hydroxylated monoclinic HfO2 (-111) facet with 2.3 terminal OH and 2.3 μ-OH groups per nm², N atom (in C16H40N4Ta; bonded to H, 2 C and Ta; donating an H bond to O) of reacted Ta(NtBu)(NEt2)3 (turned into C16H40N4Ta (with H from the slab, on O)), at a coverage of 0.57/nm²
functional: HSE06 ΔSCF on r²SCAN+rVV10 geometries
remark: its lab check passed, but had no case like this; other products may be lower
binding energy Eb of the nitrogen 1s level with respect to the vacuum level of the surface without adsorbates (calibrated to one measured line): 404.51 eV

(101) surface of α-cristobalite SiO2 with a single-silanol density of 4.9 nm⁻², N atom (in CH6AlN2; bonded to 2 H and N, and to Si of the surface) of the adsorbed product of the step O-AlMe2* + N2H4 → O-AlMe(NHNH2)* + CH4 (earlier: AlMe3 monomer binds at O-H and loses Me as CH4), at a coverage of 0.61/nm²
functional: r²SCAN ΔSCF on r²SCAN+rVV10 geometries
remark: its lab check passed, but had no case like this; the product may have lower forms
binding energy Eb of the nitrogen 1s level with respect to the vacuum level of the surface without adsorbates (calibrated to one measured line): 407.13 eV

TiN(111) with NH adsorbed at 100% of the lattice positions that the next N atoms would occupy, surface N atom (bonded to H and 3 Ti, and to Hf of the adsorbate; donating an H bond to O; level with the adsorbate-free surface's top heavy atom; one of 3 alike) beside intact adsorbed Hf(OMe)4, at a coverage of 1.08/nm²
functional: r²SCAN ΔSCF on r²SCAN+rVV10 geometries
remark: its lab check passed, but had no case like this; an idealized termination
N 1s BE (vs. EF, one-point calibration to experiment): 396.59 eV
N 1s relative binding energy (substrate line set to zero): -0.63 eV
N 1s BE shift from the substrate line (initial-state part only): -1.09 eV
final-state (screening) contribution to the N 1s binding energy shift from the substrate line: 0.46 eV

beta-Si3N4 (0001) (clean surface), N atom (bonded to 2 C and Sn; N-C 1.44 Å, N-Sn 2.04 Å) of intact adsorbed Sn(NMe2)4, at a coverage of 0.67/nm²
functional: r²SCAN ΔSCF on r²SCAN+rVV10 geometries
remark: its lab check passed, but had no case like this; the surface is metastable, as it has a lower form
binding energy Eb of the nitrogen 1s level with respect to the vacuum level of the surface without adsorbates (calibrated to one measured line): 403.99 eV
N 1s relative binding energy (substrate line set to zero): 1.35 eV
N 1s BE shift from the substrate line (initial-state part only): 1.01 eV
final-state (screening) contribution to the N 1s binding energy shift from the substrate line: 0.34 eV

hydroxyl-covered monoclinic ZrO2(001) with a bridging OH density of 7.5 × 10¹⁴ cm⁻², N atom (in C6H18N3Zr; bonded to 2 C and Zr, and to Zr of the surface) of the adsorbed product of the step O-H* + Zr(NMe2)4 → O-Zr(NMe2)3* + HNMe2, at a coverage of 0.93/nm²
functional: r²SCAN ΔSCF on r²SCAN+rVV10 geometries
remark: its lab check passed, but had no case like this; the product may have lower forms
binding energy Eb of the nitrogen 1s level with respect to the vacuum level of the surface without adsorbates (calibrated to one measured line): 402.81 eV